Calculated properties

compound, space group, system, theory, remark, result
hexagonal YGaO₃, P6₃cm, "Mn substituting for Ga (Mn_Ga), site fraction 1/6", HSE06, -, calculated largest energy gap near the Fermi level 3.595 eV; calculated electronic gap between occupied and empty levels 3.595 eV; M_tot per cell 4 μ_B; highest spin magnetic moment among all atomic sites 3.434 μ_B
MgLaCu₂Al (100) surface, I4̄m2, slab thickness = 4.1 Å, r2SCAN+SOC, -, work function φ 3.0 eV
ordered Ta₀.₅Nb₀.₅Sn₂, I4/mcm, "Pb substituting for Sn (Pb_Sn), site fraction 1/16", PBEsol, -, substitution energy 0.6 eV
ordered W₀.₂₅Mo₀.₇₅Se₂, Imm2, "neutral Mo self-interstitial (Moᵢ), supercell size: 24 atoms", rVV10, -, calculated electronic gap between occupied and empty levels 0.000 eV
InGa₃Se₃S, -, "neutral Se monovacancy (V_Se) (next to 3 Ga) in a sheet, supercell size: 48 atoms", PBEsol, -, ionisation energy 5.6 eV
ZnAl₂SnO₆, R3, "neutral Zn antisite on the Al site (Zn_Al) (site 2 of 2), 40-atom supercell, elemental reference states", r2SCAN+D3(BJ)-ATM, -, energy of formation 6.3 eV
MgH₄O₂I₂, C2/m, "Se substituting for I (Se_I), site fraction 1/6", r²SCAN, -, substitution energy 2.1 eV
URh₂Si₂, Fmmm, -, PBEsol, -, a 5.611 Å; lattice parameter b 5.615 Å; c-axis lattice parameter 9.983 Å
Pb2FeBiO6, C2/m, "(010) surface, 8.5 Å film", r2SCAN+rVV10, not the ground state, ionisation energy 5.8 eV
Ba₂ScO₄ (100) surface, I4/mmm, slab thickness = 10.3 Å, HSE03, -, calculated band gap 0.0 eV
A15-type V₃Ge, -, "Pd substituting for Ge (Pd_Ge), site fraction 1/8", HSE06, -, substitution energy 1.1 eV
SnMoSe₃Te, Pm, -, MVS, -, "near-Fermi-level density of states (DOS, window half-width ≈ 0.2 eV) 0.457 states/eV per atom"
ordered CdS₀.₂Se₀.₈ (100) surface, I4̄, slab thickness = 14.3 Å, vdW-DF2, doubtful: it includes the strain energy of another functional's geometry, surface energy per unit area 0.7 J m⁻²
FeCo₄Pd₃B₈, P1, -, r²SCAN, -, "near-Fermi-level density of states (DOS, window half-width ≈ 0.4 eV) 0.356 states/eV per atom"
CsLiTeCl6, P312, "neutral Cl interstitial, 27-atom cell", LAK, "doubtful: the cell, or its vacuum, may be too small for this result", M_tot per cell 0.333 μ_B; highest spin magnetic moment among all atomic sites 0.171 μ_B
SrMg₂Pt (112̄0) surface, R3m, slab thickness = 11.5 Å, PBEsol, doubtful, "near-Fermi-level density of states (DOS, window half-width ≈ 0.2 eV) 0.484 states/eV per atom"
Fe₅Si (112̄0) surface, P3̄m1, slab thickness = 3.9 Å, PBEsol+SOC, -, "near-Fermi-level density of states (DOS, window half-width ≈ 0.2 eV) 1.062 states/eV per atom; highest spin magnetic moment among all atomic sites 2.411 μ_B; largest absolute orbital contribution to an atom's magnetic moment 0.054 μ_B"
Zr3ZnIn2, P4/mmm, "(110) surface, 8.7 Å film", HSE06, -, calculated band gap 0.0 eV
Ga₄TeSeS₂, -, "neutral Ga monovacancy (V_Ga) (next to 1 Ga, 2 S and 1 Te) in a sheet, 32-atom supercell, elemental reference states", r²SCAN, doubtful: it includes the strain energy of another functional's geometry, energy of formation 2.4 eV
Ta3B2, P4/mbm, "Fe substituting for Ta (12-fold site), 1 in 18", PBEsol, -, "near-Fermi-level density of states (DOS, window half-width ≈ 0.4 eV) 0.310 states/eV per atom; spin polarisation in the vicinity of the Fermi level 9.09 %; M_tot per cell 1.864 μ_B; highest spin magnetic moment among all atomic sites 1.770 μ_B"
Y4ScSb5, -, "(100) film, about 14 Å thick ({310} on the underlying cubic axes)", HSE06, -, calculated band gap 0.0 eV
ZrCoPt₂, P4/mmm, "neutral Zr monovacancy (V_Zr), supercell size: 32 atoms", PBEsol, -, "near-Fermi-level density of states (DOS, window half-width ≈ 0.4 eV) 0.801 states/eV per atom; spin polarisation in the vicinity of the Fermi level -57.23 %; M_tot per cell 9.132 μ_B; highest spin magnetic moment among all atomic sites 1.367 μ_B"
TiCo₂Ni₃Al₄, P4mm, "Zn substituting for Al (Zn_Al) (site 2 of 4), 25% Zn doping", BLYP, -, "near-Fermi-level density of states (DOS, window half-width ≈ 0.4 eV) 0.688 states/eV per atom"
TaSi₂C₃, Cm, "neutral Si self-interstitial (Siᵢ), 36-atom supercell, elemental reference states", PBEsol, -, energy of formation 2.3 eV
CrSb3S8, R-3m, "neutral F interstitial, 24-atom cell", rVV10, -, largest displacement of a host atom 0.984 Å
Hf₃C₂Si, P6₃/mmc, -, PET-MAD-S 1.6 (machine-learned potential), -, G_Hill 107.2 GPa; modulus of elasticity (Hill average) 266.4 GPa; elastic stiffness c11 309.3 GPa; elastic stiffness c12 105.3 GPa; elastic stiffness c13 118.4 GPa; elastic stiffness c33 254.7 GPa
La3SnSb2, Immm, "(010) surface, 9.7 Å film", PBEsol, -, "near-Fermi-level density of states (DOS, window half-width ≈ 0.2 eV) 0.752 states/eV per atom"
Nb₁₂PtSn₃, Pmmm, "neutral Nb monovacancy (V_Nb) (site 5 of 5), supercell size: 32 atoms", HSE06, -, "near-Fermi-level density of states (DOS, window half-width ≈ 0.4 eV) 0.748 states/eV per atom"
BaLaPd2Sb2, P-3m1, "(11-20) surface, 4.6 Å film", PBEsol, -, work function φ 4.1 eV
Ti4AuAsN2, P-6m2, "(11-20) surface, 7.7 Å film", HSE06, -, "near-Fermi-level density of states (DOS, window half-width ≈ 0.2 eV) 0.319 states/eV per atom"
In2Al3P3Sb2, R3m, "(11-20) surface, 8.3 Å film", r²SCAN, -, ionisation energy 5.2 eV
Sc₂IrBiO₈, Cmmm, "neutral Ir antisite on the Sc site (Ir_Sc), 24-atom supercell, elemental reference states", BLYP, not the ground state; doubtful: it includes the strain energy of another functional's geometry, energy of formation 6.8 eV